Simulation summary

- Ca$_2$Zn$_7$Al intermetallic (space group P$\bar{4}$m2): r2SCAN meta-GGA volumetric mass density 5.03 g/cm³, E$_{hull}$ (compound itself excluded from the hull) 19 meV/atom, cohesive energy E$_c$ 2.08 eV/atom, N(E$_F$) 0.40 per eV per atom
- HfVW intermetallic (space group Imma): r2SCAN meta-GGA volume 17.1 A^3/atom
- scheelite-type calcium tungsten oxide: G₀W₀@r²SCAN calculated difference between the direct and fundamental G0W0 band gaps without excitonic effects 0.00 eV
- Fe$_3$Ir intermetallic (space group P$\bar{6}$m2): PBEsol+DMFT at 600 K with a fixed double counting, paramagnetic DMFT-calculated electronic gap of the paramagnet 0.0 eV, DFT+DMFT mass enhancement factor 3.13, Sommerfeld coefficient γ per formula unit from DMFT 46.5 mJ/(mol K²), largest DMFT instantaneous local moment m$_{inst}$ along the spin quantisation axis 2.41 μ_B, largest long-time local moment (z component, paramagnetic DMFT) 1.70 μ_B
- filled skutterudite CeFe4P12: r2SCAN meta-GGA volume 13.8 A^3/atom
- Ti$_4$CN (space group P2$_1$/c): r²SCAN+DMFT at 600 K with a fixed double counting, paramagnetic DMFT-calculated electronic gap of the paramagnet 0.0 eV, DFT+DMFT mass enhancement factor 1.15, Sommerfeld coefficient γ per formula unit from DMFT 8.7 mJ/(mol K²), largest DMFT instantaneous local moment m$_{inst}$ along the spin quantisation axis 1.56 μ_B, largest long-time local moment (z component, paramagnetic DMFT) 0.08 μ_B
- Ca$_2$CrNbO$_6$ (calcium chromium niobium oxide) (space group P2$_1$/c), (001) facet: r2SCAN meta-GGA surface energy σ 1.42 J m-2
- manganese(III) arsenate (space group P2$_1$/c): r²SCAN+U magnetic moment per atom 0.67 μB per atom
- fcc cobalt metal: r²SCAN+rVV10 formation energy 0.00 eV/atom [measured: formation enthalpy = 0.11 kcal/mol (face-centered cubic, 298 K, relative to hexagonal Co)]
- Ti$_3$NbIn$_2$C$_2$ (titanium niobium indium carbide) (space group P3m1), double counting: fixed, bands: pbesol, kelvin: 600: PBEsol+DMFT at 600 K with a fixed double counting DMFT magnetic-ion character of the band-edge states (lesser of the two edge values, 0 if there is no gap or a broad band defines it) 0.00 %
- Li$_3$TlCl$_6$ (lithium thallium chloride) (space group C2/m): r2SCAN meta-GGA shear modulus of elasticity 13 GPa, E 33 GPa
- RbInTe$_2$ (rubidium indium telluride) (space group R$\bar{3}$m): r²SCAN+rVV10 formation energy -0.77 eV/atom
- LaMo2Si2C (space group P4/mmm): phonons alone in r²SCAN, at 300 K electron mean free path λ at 300 K (r2SCAN) 3.7 nm
- Pt2SnSb3 (space group P21): r2SCAN meta-GGA formation energy -0.47 eV/atom
- Cs$_3$InO$_3$ (cesium indium oxide) (space group P2$_1$/c): r2SCAN meta-GGA volume 25.3 A^3/atom
- Ti$_3$Co$_2$Ga$_3$ intermetallic (space group P$\bar{6}$2m): PBEsol+DMFT at 600 K with a fixed double counting, paramagnetic DMFT-calculated electronic gap of the paramagnet 0.0 eV, DFT+DMFT mass enhancement factor 1.25, Sommerfeld coefficient γ per formula unit from DMFT 11.6 mJ/(mol K²), instantaneous on-site magnetic moment m$_{inst}$ (DMFT) 1.615 μ_B, long-time local moment from DMFT 0.16 μ_B
- Ni2In-type MnNiGa: r²SCAN+DMFT at 600 K with a fixed double counting, paramagnetic DMFT-calculated electronic gap of the paramagnet 0.0 eV, largest DMFT instantaneous local moment m$_{inst}$ along the spin quantisation axis 3.49 μ_B, largest long-time local moment (z component, paramagnetic DMFT) 3.26 μ_B
- MoMnP (molybdenum manganese phosphide) (space group Pnma): r2SCAN meta-GGA shear modulus of elasticity 107 GPa, E 273 GPa
- BaHo2Te4 (space group Pnma): r²SCAN+rVV10 bulk modulus B$_0$ 45 GPa
- Cu(C$_4$H$_4$N$_2$)(NO$_3$)$_2$·2H$_2$O (space group C2/c): r²SCAN+rVV10 maximum local moment m$_{max}$ 0.70 μ_B, magnetization 0.00 T, energetic preference for ferromagnetism over the lowest-lying alternative ordering -5 meV per magnetic atom
- kesterite Cu$_2$BeSnSe$_4$, (100) facet: r2SCAN meta-GGA surface energy σ 0.65 J m-2
- ZnBe$_2$Te$_3$ (zinc beryllium telluride) (space group Cc), (33$\bar{1}$) facet: r2SCAN meta-GGA surface energy σ 0.39 J m-2
- Hf$_4$C$_2$O (space group C2/m): r2SCAN meta-GGA volume 13.9 A^3/atom
- CuNbO3F (space group P-1): r²SCAN+U shear modulus of elasticity 45 GPa, E 117 GPa
- SrMg$_2$Bi$_2$ intermetallic (space group P$\bar{3}$m1): r²SCAN+rVV10 orientationally averaged coefficient of linear thermal expansion α$_L$ at 300 K from fully quasiharmonic r²SCAN calculations 15.0 ×10⁻⁶ K⁻¹, r²SCAN fraction of the positive part of CTE(300 K) compensated by modes with γ$_i$ < 0 1 %
- Mg$_2$MnTa$_2$O$_8$ (magnesium manganese tantalum oxide) (space group C2/c): r²SCAN+U formation energy -3.03 eV/atom
- Ruddlesden-Popper Sr3Fe2O6 (space group I4/mmm): r2SCAN meta-GGA maximum local moment m$_{max}$ 3.57 μ_B, magnetization 0.00 T, energetic preference for ferromagnetism over the lowest-lying alternative ordering -265 meV per magnetic atom
- Sr$_2$Fe$_2$Si$_2$C (space group C2/m): r2SCAN meta-GGA volumetric mass density 4.48 g/cm³, E$_{hull}$ (compound itself excluded from the hull) 106 meV/atom, cohesive energy E$_c$ 4.49 eV/atom, N(E$_F$) 0.52 per eV per atom
- CuAlTeS (space group Cc): HSE06 hybrid DFT calculated energy gap 2.51 eV
- K2TeI6 (space group P21/c): diffusion Monte Carlo on cohesion (with LDA's fixed nodes, against r²SCAN+rVV10) cohesive energy correction ΔE$_{coh}$ from diffusion quantum Monte Carlo -0.12 eV/atom
- CaBeAsF (space group P4/nmm), ion: F, by: vacancy, directions: 1: a search for hops corrected in HSE06 (with a learned potential, which alone relaxed some or all structures) E$_m$(V_F) along the lowest-barrier path (HSE06) 0.39 eV
- ScTi$_2$N$_3$ (scandium titanium nitride) (space group Immm): r2SCAN meta-GGA magnetic moment per atom 0.00 μB per atom